First-principles data

amorphous oxide of In and Ga in the atomic ratio 1:1, O atom (bonded to 1 In and 2 Ga; 2.60 Å from the defect) at an O vacancy with one H 4.3 Å away (charge -1; as H on metal; the missing O was bonded to 1 In and 2 Ga; the metals nearest to the vacant site are Ga at 1.6 Å, Ga at 1.7 Å, In at 1.8 Å, Ga at 2.7 Å and Ga at 4.2 Å) | r2SCAN meta-GGA (remark: not checked against measurements; a learned potential made the glass; metals trap two of the electrons, and in HSE06 such forms are almost never as stable as charge +1; without the cell's charged background, about 0.2 eV higher per unit of positive charge; with the core hole its sign may differ) | O 1s BE shift (initial state only) vs. mean O BE of the defect-free film 0.30 eV | initial-state oxygen 1s core-electron binding energy minus that of the same atom without the defect 0.07 eV
MgO (Fm-3m, #225), point defect C_O, net spin 1 μB at charge -1 and 0 μB at charge -2 | HISS | configuration coordinate displacement ΔQ for the -1/-2 transition 1.23 amu^½ Å | maximum atomic displacement between charge states -1 and -2 0.07 angstrom
SrTiO3(001) (tetragonal, SrO-terminated), bare before adsorption of 14.9 HCl per nm², removal of one surface atom as H2O(g), 1.21 nm² cell | HSE06//r2SCAN+rVV10 (remark: not checked against measurements; a lower structure may exist; a rebuilt layer, which a real surface needn't reach; an upper bound) | removal energy at the easiest site found, with any ligands taken from the surface 0.60 eV
V_S–W_Hf defect complex in free-standing 1L 1T-HfS2 | rev-vdW-DF2 (remark: such values missed their lab check) | (0/-1) charge transition level above the VBM 1.29 eV | (0/-1) charge transition level below the CBM -0.07 eV | defect level ε(0/-1) with respect to the vacuum level -5.23 eV
substitutional magnesium (Mg_Ga) with additional hydrogen near the a-HfO2/a-InGaZnO4 heterointerface, 3.1 Å into the amorphous InGaZnO4 from interface 1 | r2SCAN meta-GGA (remark: one site in one model; includes a wider rearrangement of the stack; not checked against measurements) | ΔE_pass relative to H2 molecules, EF at mid-gap of a-InGaZnO4 (negative = exothermic) -2.18 eV
adsorbed BCl3 on Si(111):F with every surface Si site bearing one F, coverage 0.87 per nm², intact | rev-vdW-DF2//r2SCAN+rVV10 (remark: not checked against measurements; an idealized termination; at best metastable, as a reacted form is lower in r2SCAN+rVV10) | adsorption energy (negative if bound) -0.22 eV
SiH4 adsorbed on Si-terminated NbSi2(10-12) precovered with 16.3 F per nm², 1.53 nm² cell | r2SCAN+rVV10//rev-vdW-DF2 (remark: the same calculation in rev-vdW-DF2 missed its lab check on clean surfaces; the surface itself rearranges; it may split as it lands; an adsorbed state may be short-lived; the layer has a lower arrangement that the search missed; may include a further rebuilding of the surface; it binds differently on the clean surface) | coverage-induced change in adsorption energy from the clean surface (positive if weaker) 0.67 eV
amorphous mixed oxide of indium, gallium and zinc in the atomic proportions 1:4:1, Ga atom (bonded to 4 O; 3.76 Å from the defect) at interstitial H (charge +1; as a hydroxyl; nearest metals Zn at 2.5 Å, Ga at 2.6 Å, In at 2.6 Å, Ga at 2.8 Å and Ga at 2.8 Å) | HSE06 on r2SCAN geometries (remark: such values missed their lab check; a learned potential made the glass; includes a lasting rearrangement of the glass) | ⁷¹Ga quadrupolar coupling constant C_Q 24.3 MHz